[RPBE//rev-vdW-DF2] cleavage of adsorbed Si3H8 into adsorbed SiH3SiHSiH3 and one H adatom on the Si-terminated (021) face of TiSi2 in the C49 structure (lattice constants ordered a < c < b) (remark: further bonds break past the saddle): E_TS − E(gas-phase reactant) = 0.29 eV
[r2SCAN] nickel monoaluminide [Pm-3m, #221], Hf_{Ni} center: q_Bader(Hf) = 0.89 e, local magnetic moment on Hf = 0.0 μB, Ω_rel = 16.3 Å³, closest Hf-Al contact = 2.68 angstrom, closest Hf-Ni contact = 2.79 angstrom
[r2SCAN + T-matrix and Boltzmann transport] beta-gallium oxide, As_{Ga} center, octahedral Ga position, defect charge +2, N_defect = 1 x 10^20 cm^-3, carrier scattering of phonons omitted (remark: this method missed its lab check on dopants that give free carriers; the defect's scattering is probably a little low): average phonon-defect relaxation rate 1/τ at 1.5 THz, force-constant change only = 0.74 ns⁻¹, average phonon-defect relaxation rate 1/τ at 2 THz, force-constant change only = 4.0 ns⁻¹, average phonon-defect relaxation rate 1/τ at 3 THz, force-constant change only = 16 ns⁻¹, average phonon-defect relaxation rate 1/τ at 4 THz, force-constant change only = 49 ns⁻¹, average phonon-defect relaxation rate 1/τ at 6 THz, force-constant change only = 63 ns⁻¹
[RPBE//rev-vdW-DF2] reaction Co(acac)3(g) + Si2Cl6(g) + 15/2 H2(g) → CoSi2(s) + 2 CH2CO(g) + 5 C2H4(g) + CO(g) + 6 HCl(g) + 3 H2O(g), acac: acetylacetonate (remark: this method missed its lab check, putting depositions too far uphill): electronic energy change of the reaction, ΔE = 6.36 eV, reaction free energy at 200 °C with each gas at 1 bar = -0.08 eV, reaction free energy at 300 °C with each gas at 1 bar = -1.42 eV, reaction free energy at 400 °C with each gas at 1 bar = -2.73 eV
[PBEsol] polar Pca2₁ HfO2 with cation-site fractions of 6.25% La and 6.25% Ta, (001) epitaxial film, 0% biaxial strain, alloy modeled by one Hf28La2Ta2O64 SQS (remark: not checked against measurements): mean static dielectric constant at fixed strain = 24.3, static dielectric constant normal to the film at fixed strain = 24.3, mean electronic dielectric constant = 5.20, static dielectric constant along the long a axis at fixed strain = 21.5, ε_b at fixed strain (static) = 27.2, static k value along the polar c axis at fixed strain = 24.3
[harmonic transition-state theory on optB88-vdW//rev-vdW-DF2] reaction RuCp2* → Ru(Cp)* + (Cp)* on Ru(0001) precovered with 1.3 (Cp) per nm², supercell area of 1.59 nm² (remark: the same calculation in rev-vdW-DF2 missed its lab check on clean surfaces' barriers; DFT didn't follow the whole path; may be too fast, as any rise to the separated fragments isn't counted): log10 k_f(200 °C) in s⁻¹ = -2.3, log10 k_f(300 °C) in s⁻¹ = 0.3, log10 k_f(400 °C) in s⁻¹ = 2.2, log10 of the reactive sticking coefficient at 300 °C, neglecting site blocking by the layer = -8.3
[PBEsol ΔSCF on HSE06 geometries] Al2O3-covered, indium-terminated InP(001), O atom (bonded to 1 Al at 1.82 Å and 2 In at 2.11 to 2.17 Å; 0.8 Å into the amorphous Al2O3 from the interface) in a stack (remark: atoms' shifts narrowly missed their lab check; one small model of the interface): ΔE_B(O 1s) referenced to the average line position inside the a-Al2O3 layer = -0.47 eV, O 1s BE shift due to initial-state effects, relative to the average BE inside the a-Al2O3 layer = 0.84 eV, electronic relaxation contribution to the O 1s BE shift from the average over interior oxygen atoms of the amorphous Al2O3 = -1.31 eV
[RPBE] niobium trialuminide [I4/mmm, #139], Ti_{Al} center, 2b sublattice of Al, Strukturbericht D0_22 (remark: not checked against measurements): formation energy above that of the most favorable Ti site, at the Al-rich extreme where the formation energy of a native defect falls to zero = 2.92 eV, formation energy above that of the most favorable Ti site, at the Nb-rich extreme where the formation energy of a native defect falls to zero = 0.00 eV, relative formation energy of Ti (most stable site = 0) at chemical potentials midway between the two limits = 1.02 eV
[r2SCAN+rVV10] octafluorocyclobutane adsorbed on bare Ti(0001), coverage 0.84 per nm², reacted: split into 6 × F (on Ti) and C4F2 (on Ti), 6 C-F bonds opened (remark: this method missed its lab check; the slab's magnetism is unchecked; the slab's magnetism is probably much exaggerated; other products may be lower): E_ads for reactive adsorption from the gas phase (negative if exothermic) = -21.23 eV
[r2SCAN+rVV10] clean 2×1-reconstructed Si(001) surface, band of the Si-H stretch of SiH3 bonded to Si (the higher in wavenumber of 2 such; one mode per cell) at the reacting site after the step Si2H6(g) → Si2H5* + H* (at the two atoms of one dimer (bare Si and bare C)), 2.4 nm² surface cell (remark: the product may have lower forms): harmonic wavenumber = 2195 cm-1, anharmonic frequency (Morse estimate) = 2116 cm-1, harmonic wavenumber with deuterium substituted for hydrogen = 1572 cm-1
[ωB97X-D3(BJ)] gaseous VH3, name: vanadium trihydride: harmonic wavenumber of normal mode 1 of 6 in order of increasing frequency = 172 cm-1, harmonic wavenumber of normal mode 2 of 6 in order of increasing frequency = 682 cm-1, harmonic wavenumber of normal mode 3 of 6 in order of increasing frequency = 682 cm-1, harmonic wavenumber of normal mode 4 of 6 in order of increasing frequency = 1736 cm-1, harmonic wavenumber of normal mode 5 of 6 in order of increasing frequency = 1736 cm-1, harmonic wavenumber of normal mode 6 of 6 in order of increasing frequency = 1800 cm-1
[rev-vdW-DF2] an adlayer of TaCp on Si-terminated TaSi2(10-12), 2.04 nm² cell (remark: the surface itself rearranges): work function Φ at 2.0 nm⁻² = 3.87 eV, mean Bader charge per adsorbate at 2.0 per nm² = 0.60 e, work function Φ at 2.5 nm⁻² = 3.82 eV, mean Bader charge per adsorbate at 2.5 per nm² = 0.58 e, work function Φ at 2.9 nm⁻² = 3.81 eV, mean Bader charge per adsorbate at 2.9 per nm² = 0.56 e
[rev-vdW-DF2] saturated AlN(10-10) with one Al–NH2 bond per topmost Al and one N–H bond per topmost N, band of the antisymmetric N-H stretch of weakly hydrogen-bonded NH2 bonded to Al (6 modes per cell) at the reacting site before the step N-H* + HfCl4 → N-HfCl3* + HCl, 0.9 nm² surface cell: average interatomic distance in the bonds that stretch = 1.023 angstrom
[B2GP-PLYP-D3(BJ)//ωB97X-D3(BJ)] gas-phase ion-pair formation e⁻ + Zr(MeCp)Me → Zr(MeCp)⁺ + CH3⁻ + e⁻ (remark: not checked against measurements): 0 K thermochemical threshold energy = 8.45 eV
[detailed balance with unit sticking on optB88-vdW//rev-vdW-DF2] cod adsorbed on Ir(111), cod: 1,5-cyclooctadiene (remark: the same calculation in rev-vdW-DF2 missed its lab check on binding energies): log10 of the desorption rate constant in s⁻¹ at 200 °C = -1.6, log10 of the desorption rate constant in s⁻¹ at 300 °C = 2.0, log10 of the desorption rate constant in s⁻¹ at 400 °C = 4.5
[optB88-vdW//rev-vdW-DF2] trimolybdenum silicide [Pm-3n, #223], (100) face, outer planes as cut: Mo2Si/Mo/Mo2Si/Mo at depths of 0.0/1.2/2.4/3.7 Å (remark: not checked against measurements): work function Φ = 4.8 eV
[ωB97M-V//ωB97X-D3(BJ)] the gas-phase ion-pair formation e⁻ + ZnEt(NCO) → Zn(NCO)⁻ + C2H5⁺ + e⁻ (remark: not checked against measurements): 0 K thermochemical threshold energy = 8.81 eV
[r2SCAN+rVV10] single Zr atom on free-standing ML 1H-MoS2 with one empty S column (remark: not checked against measurements): cross-layer diffusion barrier starting at the landing site = 4.11 eV
[one-shot HSE06 on r2SCAN+rVV10 orbitals and geometries] a free-standing (011) film of 8 cation layers cut from polar orthorhombic (Pca21) HfO2, polar axis c, bare, faces named by its polarization as cut (remark: not checked against measurements; the film left that phase as it relaxed, and what it became depends on the search): slab energy in excess of the bulk crystal divided by the total area of both surfaces = 1.325 J m⁻², energy with respect to the bulk monoclinic (P21/c) phase = 455.8 meV per cation
[HSE06 ΔSCF on r2SCAN+rVV10 geometries] OH-terminated amorphous SiO2 (4.1 OH nm⁻²), C atom (in C2F3O2; bonded to 3 F and C) of the adsorbed product of the step OH* + CF3COOH → O2CCF3* + H2O, at a coverage of 0.69/nm² (remark: not checked against measurements; one small patch, and a learned potential made the glass; the surface is metastable, as it has a lower form; the product may have lower forms): C 1s binding energy shift relative to C bonded to 3 F and C in gas-phase CF3COOH = -0.63 eV
[r2SCAN] IrAl [Pm-3m, #221], (110) face, 16.9 Å slab model cleaved across an interlayer gap of 2.12 Å, relaxed with (1×1) periodicity, each face ending in Ir and Al, Ir atom 0.22 Å deeper than the atom nearest the vacuum: z − z_bulk (z along the outward surface normal) = -0.10 angstrom, in-plane shift Δr_∥ from the bulk lattice site = 0.00 angstrom, partial charge from Bader analysis = -2.25 e, closest Ir-Al contact = 2.48 angstrom
[r2SCAN-D4/SMD//B3LYP-D4] reaction in water of the HF2⁻ anion with the silicon nitride model compound Si(NHSiH3)2(NH2)-NHSiH3 to break the Si–N bond, 3 additional explicit water molecules, 1 M etchant, associative mechanism (remark: this method missed its lab check): relative Gibbs energy of TS4 (Si-N bond breaking, 25 °C, separated reactants set to zero) = 10.7 kJ mol⁻¹, Gibbs energy ΔG of the post-reactive complex relative to the reactants at infinite separation (25 °C) = -45.9 kJ mol⁻¹
[ωB97M(2)//PBE0-D3(BJ)] gas-phase reaction BMe2(Me-amd) → BMe2 + Me-amd, Me-amd: N,N'-dimethylacetamidinato (remark: not checked against measurements): bond dissociation energy at 298 K (as an enthalpy) = 506.9 kJ mol⁻¹
[r2SCAN+rVV10 with PBEsol's Born charges and ε∞] Si-doped rutile TiO2 (1 Si replacing Ti in 8 formula units), monodomain P-1 phase in a (101) film epitaxially constrained to the RuO2 lattice, referred to ideal rutile axes, fixed strain, T = 0 K (remark: this method missed its lab check; undoped rutile TiO2 comes out much too soft): minimum principal static relative permittivity = 77.4, intermediate principal static dielectric constant = 91.9, maximum principal static relative permittivity = 117